Simulation summary

crystal, symmetry, case, method, remark, result
Mg3ZnF8, Immm, "neutral F vacancy (site 1 of 3), 36-atom cell", DFT-PBEsol, -, total spin magnetic moment of the cell 1 μ_B; highest spin moment of any atom 0.036 μ_B
Zn2VAsO7, Cm, "Br substituting for O (site 3 of 5), 1 in 21", DFT-PBEsol, -, total spin magnetic moment of the cell 0.999 μ_B
ordered Hf0.5Zr0.25Ti0.25S2, -, "neutral vacant S site (next to 1 Hf and 2 Ti) in a sheet, 36 atoms/cell", DFT-PBEsol, "doubtful: the moment doesn't fit the electron count, so bands are partly filled on this k-mesh", total spin magnetic moment of the cell 1.117 μ_B; highest spin moment of any atom 0.376 μ_B
YAl3N4, Cm, "C replacing N (site 3 of 8), 6.25% C-doped", DFT-PBE, -, total spin magnetic moment of the cell 1 μ_B; highest spin moment of any atom 0.207 μ_B
Sn4S7Se, R3m, "As substituting for S (site 2 of 3), 14.3% As", DFT-r2SCAN, "doubtful: the moment doesn't fit the electron count, so bands are partly filled on this k-mesh", total spin magnetic moment of the cell 0.502 μ_B; highest spin moment of any atom 0.145 μ_B
ordered W0.25Mo0.75Se0.5Te1.5, P3m1, "Bi replacing Mo (site 1 of 3), site fraction 1/9", DFT-PBE, doubtful, total spin magnetic moment of the cell 0.000 μ_B; highest spin moment of any atom 0.000 μ_B
MgCd2PAs, P3m1, "neutral Cd vacancy (next to 3 As, 3 Cd and 1 P), 30-atom cell", DFT-PBEsol, doubtful, total spin magnetic moment of the cell 0.210 μ_B; highest spin moment of any atom 0.017 μ_B
ordered Ge0.875Si0.125, P3m1, "neutral vacant Ge site (site 3 of 7), 32 atoms/cell", DFT-PBE, doubtful, total spin magnetic moment of the cell 0.324 μ_B; highest spin moment of any atom 0.034 μ_B
sinoite (disilicon dinitride oxide), -, "B replacing Si, site fraction 1/12", DFT-PBEsol, -, total spin magnetic moment of the cell 0.990 μ_B; highest spin moment of any atom 0.174 μ_B
cubic perovskite barium zirconium oxide, -, "neutral vacant Ba site, 40 atoms/cell", DFT-PBEsol, "doubtful: the moment doesn't fit the electron count, so bands are partly filled on this k-mesh", total spin magnetic moment of the cell 0.936 μ_B; highest spin moment of any atom 0.048 μ_B
HfGe2SiO8, Cmmm, "N replacing O (next to 2 Ge and 1 Hf), 6.25% N-doped", DFT-PBE, -, total spin magnetic moment of the cell 1 μ_B; highest spin moment of any atom 0.871 μ_B
GaAlP2, P3m1, "neutral Ga vacancy, 36-atom cell", r2SCAN+D3(BJ), "doubtful: the moment doesn't fit the electron count, so bands are partly filled on this k-mesh", total spin magnetic moment of the cell 1.5 μ_B; highest spin moment of any atom 0.243 μ_B
ScInGaN3, P3m1, "Zn replacing Ga, site fraction 1/4", DFT-HSE06, doubtful, total spin magnetic moment of the cell 0.999 μ_B
SrCu2O2, I41/amd, "N replacing O, 25% N-doped", DFT-PBE, -, total spin magnetic moment of the cell 0.948 μ_B; highest spin moment of any atom 0.241 μ_B
PbSbO2Br, I4mm, "neutral vacant Br site, 25 atoms/cell", DFT-PBE, doubtful, total spin magnetic moment of the cell 0.101 μ_B; highest spin moment of any atom 0.004 μ_B
manganous oxide, R-3m, "neutral vacant Mn site, 28 atoms/cell", vdW-DF, -, total spin magnetic moment of the cell 3 μ_B; highest spin moment of any atom 4.389 μ_B